We ran GFN1-xTB (tight binding) on GeSi$_2$ (P3m1) (ε$_{biax}$ = -2.4% in the (11$\bar{2}$0) plane) (remark: without LO-TO splitting) and found that its ω$_{max}$(Γ) is 463 cm-1.